{"formula": "LaTiAl2O6", "sg": "R32", "xc": "PET-OMat-S (machine-learned potential)", "frequency of the lowest Γ-point optical mode (negative values denote imaginary frequencies) [cm^-1]": -222.6}
{"formula": "trigonal InGaSSe", "sg": "P-3m1", "case": "ε_biax = +2.4% in the (0001) plane", "xc": "PBE+D3(BJ)", "frequency of the lowest Γ-point optical mode (negative values denote imaginary frequencies) [cm^-1]": 22.09}
{"formula": "tetragonal Cs2Sr2Cl3I3", "sg": "P-4m2", "xc": "PET-OMAD-S (machine-learned potential)", "frequency of the lowest Γ-point optical mode (negative values denote imaginary frequencies) [cm^-1]": -31.85}
{"formula": "orthorhombic PbNi3S4", "sg": "Pmmm", "xc": "PET-OMat-S (machine-learned potential)", "frequency of the lowest Γ-point optical mode (negative values denote imaginary frequencies) [cm^-1]": -36.43}
{"formula": "Fe2MnNi", "sg": "R-3m", "xc": "SevenNet-0 (machine-learned potential)", "frequency of the lowest Γ-point optical mode (negative values denote imaginary frequencies) [cm^-1]": 72.20}
{"formula": "rhombohedral Li8GeO6", "sg": "R-3", "xc": "PBEsol", "frequency of the lowest Γ-point optical mode (negative values denote imaginary frequencies) [cm^-1]": 204.6}
{"formula": "anatase hafnia", "xc": "PBE", "frequency of the lowest Γ-point optical mode (negative values denote imaginary frequencies) [cm^-1]": 114.5, "mean high-frequency relative permittivity": 4.080, "directionally averaged long-wavelength refractive index": 2.020, "birefringence (ne − no)": -0.022, "experiment": "HfO2 (phase not stated): electronic permittivity = 4 (refractive index squared), refractive index = 1.95 (infrared)"}
{"formula": "Sb2Se2Te", "case": "free-standing 2D crystal, +3% equibiaxial in-plane strain", "xc": "r²SCAN", "frequency of the lowest Γ-point optical mode (negative values denote imaginary frequencies) [cm^-1]": -27.42}
{"formula": "tetragonal Rb2SnPbI6", "sg": "P4/mmm", "xc": "PBEsol", "frequency of the lowest Γ-point optical mode (negative values denote imaginary frequencies) [cm^-1]": -30.37}
{"formula": "MoCoCuAl6", "sg": "I4mm", "xc": "PET-OMat-S (machine-learned potential)", "frequency of the lowest Γ-point optical mode (negative values denote imaginary frequencies) [cm^-1]": 101.2}
{"formula": "monoclinic Sc5InN6", "sg": "P2/m", "xc": "PET-OMAD-S (machine-learned potential)", "frequency of the lowest Γ-point optical mode (negative values denote imaginary frequencies) [cm^-1]": 126.9}
{"formula": "wurtzite zinc(II) oxide", "sg": "P63mc", "case": "ε_[1-100] = +1.6%, uniaxial", "xc": "PBE", "frequency of the lowest Γ-point optical mode (negative values denote imaginary frequencies) [cm^-1]": 90.53}